First-principles data

[r²SCAN] VBaS3 in Cc, No. 9: minimum vanadium–sulfur bond distance d_min = 2.14 Å, minimum barium–sulfur bond distance d_min = 3.23 Å
[r²SCAN] Ga5Ru6Ta in Cmmm, No. 65: minimum ruthenium–gallium bond distance d_min = 2.57 Å, minimum tantalum–ruthenium bond distance d_min = 2.65 Å
[r²SCAN] Hf4GeAs in P4/mcc: NN As–As separation = 2.68 Å, NN Ge–Ge separation = 2.68 Å, minimum hafnium–germanium bond distance d_min = 2.81 Å
[r²SCAN] FeMo6Se8 in P1: minimum iron–selenium bond distance d_min = 2.40 Å, minimum molybdenum–selenium bond distance d_min = 2.53 Å
[r²SCAN] BaSr17 in C2/m: NN Sr–Sr separation = 4.29 Å, minimum barium–strontium bond distance d_min = 4.31 Å
[r²SCAN] Sn2Zn2Na3Rb in Pm, No. 6: minimum zinc–tin bond distance d_min = 2.58 Å, minimum sodium–tin bond distance d_min = 3.29 Å, NN Na–Na separation = 3.44 Å, minimum rubidium–zinc bond distance d_min = 3.53 Å
[r2SCAN+rVV10] K2NpTe3 in C2/m: minimum neptunium–tellurium bond distance d_min = 3.08 Å, minimum potassium–tellurium bond distance d_min = 3.35 Å
[r²SCAN] In2AgCu in Imm2, No. 44: minimum copper–indium bond distance d_min = 2.67 Å, minimum copper–silver bond distance d_min = 2.80 Å
[r2SCAN+rVV10] TbLaNBr3 in C2/m, No. 12: minimum terbium–nitrogen bond distance d_min = 2.24 Å, minimum lanthanum–nitrogen bond distance d_min = 2.44 Å, minimum terbium–bromine bond distance d_min = 2.92 Å, minimum lanthanum–bromine bond distance d_min = 3.03 Å
[r²SCAN] Ni4InSe8 in F-43m: minimum nickel–selenium bond distance d_min = 2.39 Å, minimum indium–selenium bond distance d_min = 2.55 Å
[r²SCAN] GaCu in Pnma, No. 62: minimum copper–gallium bond distance d_min = 2.50 Å
[r²SCAN] InZn2SbO6 in C2/c, No. 15: minimum zinc–oxygen bond distance d_min = 1.91 Å, minimum antimony–oxygen bond distance d_min = 1.96 Å, minimum indium–oxygen bond distance d_min = 2.07 Å
[r2SCAN+rVV10] CsHfCl5 in Immm: minimum hafnium–chlorine bond distance d_min = 2.40 Å, minimum cesium–chlorine bond distance d_min = 3.64 Å
[r2SCAN+rVV10] Cr2ScNa3Te6 in C2/m, No. 12: minimum chromium–tellurium bond distance d_min = 2.78 Å, minimum scandium–tellurium bond distance d_min = 2.92 Å, minimum sodium–tellurium bond distance d_min = 3.11 Å
[r2SCAN+rVV10] C24H26Cr in P-1: minimum carbon–hydrogen bond distance d_min = 1.08 Å, NN C–C separation = 1.39 Å, minimum chromium–carbon bond distance d_min = 2.23 Å
[r2SCAN+rVV10] HAsTeO5 in P21/c: minimum hydrogen–oxygen bond distance d_min = 0.99 Å, minimum arsenic–oxygen bond distance d_min = 1.67 Å, minimum tellurium–oxygen bond distance d_min = 1.92 Å